compound, symmetry, system, theory, remark, result, observed
monoclinic W₂Mo₂S₇Se, "Pm, No. 6", (001) plane strained biaxially by -1.5%, MACE-MPA-0+D3(BJ) (machine-learned potential), -, E_strain 8.714 meV atom⁻¹; average of the two in-plane principal stresses (tension taken as positive) -5.316 GPa, -
monoclinic PtCrO₂, "C2/m, No. 12", -, SevenNet-l3i5 (machine-learned potential), doubtful, incompressibility 158 GPa, -
monoclinic IrPtNi₂Si₄, "Pm, No. 6", (100) plane strained biaxially by +2.4%, GGA-PBEsol, -, V/N 14 Å³ per atom, -
monoclinic InGa₂AlAs₄, "Cm, No. 8", -, PET-MAD-S 1.6 (machine-learned potential), -, heat of formation -0.4 eV per atom, -
orthorhombic PtNiGe₂, "Pmc2₁, No. 26", -, GGA-PBEsol, -, average DOS within approximately ±0.2 eV of the Fermi level 0.307 states/eV per atom, -
tetragonal GeSnBr₄, "P4/nmm, No. 129", -, rVV10, -, conduction-band effective mass 0.34 m0, -
trigonal GeSiO₄, "P3̄m1, No. 164", under 2 GPa pressure, rigid-ion Morse (force field), -, V/N 19 Å³ per atom, -
tetragonal Li₁₂WMoN₈, "P4̄m2, No. 115", -, PET-OMat-S (machine-learned potential), -, elastic constant C44 68.69 GPa; Voigt-Reuss-Hill Poisson ratio ν_VRH 0.158; longitudinal wave velocity of the polycrystalline aggregate 7.046 km s⁻¹; isotropic aggregate VS 4.490 km s⁻¹; θD from elastic constants 683.0 K, -
trigonal Hf₂NbO₆, "P3̄m1, No. 164", -, r²SCAN, -, V/N 11 Å³ per atom, -
tetragonal TiNbO₄, "P4̄m2, No. 115", -, MACE-MPA-0 (machine-learned potential), -, V/N 11 Å³ per atom, -
fcc Ni, -, ferromagnetic configuration, TPSS, -, calculated energy band gap 0.0 eV, "Ni (Fm-3m): band gap = 0 eV (a metal, no gap)"
orthorhombic SbB₅P₆, "Amm2, No. 38", -, r2SCAN+rVV10, -, average DOS within approximately ±0.4 eV of the Fermi level 0.281 states/eV per atom, -
cubic Sr₂MnFeO₆, "Fm3̄m, No. 225", under 5 GPa pressure, GGA-PBE, -, V/N 11 Å³ per atom, -
rhombohedral CdSiAs₂, "R3m, No. 160", -, PET-MAD-S 1.6 (machine-learned potential), -, incompressibility 58 GPa, -
monoclinic HfTiS₄, "P2₁/m, No. 11", -, GGA-PBEsol, -, wavenumber of the lowest-lying optical phonon at the Brillouin zone centre (negative if imaginary) 53.03 cm-1, -
tetragonal LuYAl₂O₆, "P4/mmm, No. 123", -, GGA-PBEsol, -, V/N 10 Å³ per atom, -
c-ZrO₂, -, -, r²SCAN, -, heat of formation -3.7 eV per atom, ZrO2 (phase not stated): formation enthalpy = -1101.3 kJ/mol (298 K)
GeC3O8, C2, "+4.5% biaxial strain in the (001) plane, other dimensions held", r²SCAN, -, hole effective mass mh* harmonically averaged over directions 2.160 m0; average of the two in-plane principal stresses (tension taken as positive) 8.207 GPa, -
trigonal Ga₃NP₂, "P3m1, No. 156", -, r²SCAN, -, wavenumber of the lowest-lying optical phonon at the Brillouin zone centre (negative if imaginary) 77.54 cm-1, -
GaAlO3, R3c, -1% biaxial strain in the (0001) plane, GGA-PBE, -, hole effective mass mh* harmonically averaged over directions 1.465 m0, -
cubic ZnTe, "F4̄3m, No. 216", -, rev-vdW-DF2, -, heat of formation -0.4 eV per atom, formation enthalpy = -28.1 kcal/mol (298 K)
trigonal InGa₂P₃, "P3m1, No. 156", -3% [0001] uniaxial strain, GGA-PBEsol, -, E_strain 8.784 meV atom⁻¹; uniaxial stress (tension positive) -4.271 GPa, -
spinel Y₂CdS₄, "Fd3̄m, No. 227", (001) plane strained biaxially by -3%, GGA-PBEsol, -, conduction-band effective mass 0.22 m0, -
orthorhombic MgPtTiO₄, "Imma, No. 74", -, MACE-MPA-0 (machine-learned potential), -, wavenumber of the lowest-lying optical phonon at the Brillouin zone centre (negative if imaginary) -174.0 cm-1, -
Na2Ni3P2Cl2, C2/c, -, GGA-PBEsol, -, heat of formation -0.6 eV per atom, -
monoclinic H₂InFeO₄, "Pm, No. 6", -, GGA-PBEsol, doubtful, conduction-band effective mass 4.55 m0, -
monoclinic Ti₂TaNbN₄, "P2/m, No. 10", under 4 GPa pressure, GGA-PBE, -, V/N 10 Å³ per atom, -
KLaHf2O6, Fm-3m, -, HSE06@PBE, -, calculated lowest direct bandgap 4.931 eV, -
AuLi2AsSe4, P-42m, on the lattice of AuLi2AsS4, GGA-PBE, doubtful: the gap is so narrow that the bands may be crossed or inverted, calculated energy band gap 0.1 eV, -
cinnabar-type HgTe, -, -, HSE06, -, calculated energy band gap 0.7 eV, "HgTe (zincblende, F-43m): band gap = 0.0 eV (298 K, zero-gap, direct)"
trigonal HfMo₂N₃, "P3̄m1, No. 164", -, SevenNet-l3i5 (machine-learned potential), -, G_VRH 97.13 GPa; VRH-averaged elastic modulus E 266.0 GPa; relative energy E_rel (reference: P6̄m2 ordering) 8.966 meV atom⁻¹; Voigt-Reuss-Hill Poisson ratio ν_VRH 0.369; longitudinal wave velocity of the polycrystalline aggregate 6.697 km s⁻¹; isotropic aggregate VS 3.048 km s⁻¹, -
orthorhombic Zn₆B₂C₃O₃, "Pmm2, No. 25", -, GGA-PBE, -, average DOS within approximately ±0.4 eV of the Fermi level 0.177 states/eV per atom, -